DFT results

[r2SCAN] Ni2CoGe in No. 123: mean Bader basin volume V_Bader of Ni = 10.9 Å³, mean Bader basin volume V_Bader of Co = 10.5 Å³, mean Bader basin volume V_Bader of Ge = 12.7 Å³
[r2SCAN] iodosodalite (Na4Al3Si3O12I): mean Bader basin volume V_Bader of Na = 9.5 Å³, mean Bader basin volume V_Bader of Al = 3.5 Å³, mean Bader basin volume V_Bader of Si = 2.8 Å³, mean Bader basin volume V_Bader of O = 19.9 Å³, mean Bader basin volume V_Bader of I = 69.3 Å³
[r2SCAN] VFe5 in No. 123: mean Bader basin volume V_Bader of V = 10.2 Å³, mean Bader basin volume V_Bader of Fe = 12.3 Å³
[r2SCAN] LaPt2Ga3 in Cmcm: mean Bader basin volume V_Bader of La = 22.7 Å³, mean Bader basin volume V_Bader of Pt = 22.1 Å³, mean Bader basin volume V_Bader of Ga = 15.2 Å³
[r2SCAN] Sc2Zr2N3 in No. 12: mean Bader basin volume V_Bader of Sc = 9.9 Å³, mean Bader basin volume V_Bader of Zr = 17.1 Å³, mean Bader basin volume V_Bader of N = 13.6 Å³
[r2SCAN+rVV10] MgGe3Br8 in R-3m: mean Bader basin volume V_Bader of Mg = 6.0 Å³, mean Bader basin volume V_Bader of Ge = 17.5 Å³, mean Bader basin volume V_Bader of Br = 35.6 Å³
[r2SCAN+rVV10] Y2P in No. 166: mean Bader basin volume V_Bader of Y = 25.1 Å³, mean Bader basin volume V_Bader of P = 32.1 Å³
[r2SCAN] LaMnN2 in No. 59: mean Bader basin volume V_Bader of La = 18.4 Å³, mean Bader basin volume V_Bader of Mn = 9.0 Å³, mean Bader basin volume V_Bader of N = 13.1 Å³
[r2SCAN] Na3Cr2NpSe6 in C2/m: mean Bader basin volume V_Bader of Na = 9.6 Å³, mean Bader basin volume V_Bader of Cr = 11.4 Å³, mean Bader basin volume V_Bader of Np = 21.1 Å³, mean Bader basin volume V_Bader of Se = 33.4 Å³
[r2SCAN+rVV10] C16H19NO in No. 2: mean Bader basin volume V_Bader of C = 9.7 Å³, mean Bader basin volume V_Bader of H = 6.5 Å³, mean Bader basin volume V_Bader of O = 18.4 Å³, mean Bader basin volume V_Bader of N = 14.0 Å³
[r2SCAN+rVV10] Ag5Cl7 in No. 2: mean Bader basin volume V_Bader of Ag = 18.0 Å³, mean Bader basin volume V_Bader of Cl = 24.1 Å³
[r2SCAN] Sr2Cu4As3P in P-4m2: mean Bader basin volume V_Bader of Sr = 17.6 Å³, mean Bader basin volume V_Bader of Cu = 14.1 Å³, mean Bader basin volume V_Bader of As = 23.2 Å³, mean Bader basin volume V_Bader of P = 20.5 Å³
[r2SCAN+rVV10] Y2InAs in Cmcm: mean Bader basin volume V_Bader of Y = 17.2 Å³, mean Bader basin volume V_Bader of In = 34.3 Å³, mean Bader basin volume V_Bader of As = 36.1 Å³
[r2SCAN+rVV10] Rb2LiTaSe4 in Fddd: mean Bader basin volume V_Bader of Rb = 30.6 Å³, mean Bader basin volume V_Bader of Li = 3.5 Å³, mean Bader basin volume V_Bader of Ta = 16.2 Å³, mean Bader basin volume V_Bader of Se = 42.9 Å³
[r2SCAN] BiVSe2 in No. 5: mean Bader basin volume V_Bader of Bi = 33.5 Å³, mean Bader basin volume V_Bader of V = 10.4 Å³, mean Bader basin volume V_Bader of Se = 27.4 Å³
[r2SCAN] Ti6Si2B in No. 189: mean Bader basin volume V_Bader of Ti = 11.6 Å³, mean Bader basin volume V_Bader of Si = 22.8 Å³, mean Bader basin volume V_Bader of B = 16.1 Å³